DFT results

Calculations on the step MoBr* + H* ⟶ HBr* + Mo* on the Mo(110) slab with harmonic transition-state theory on r2SCAN+rVV10//rev-vdW-DF2 (remark: the same calculation in rev-vdW-DF2 missed its lab check on barriers; only an estimate, as no saddle converged) yield a log10(kf/s⁻¹) at 200 °C, per site at unit coverages of -12.4, a log10(kf/s⁻¹) at 300 °C, per site at unit coverages of -7.7 and a log10(kf/s⁻¹) at 400 °C, per site at unit coverages of -4.5.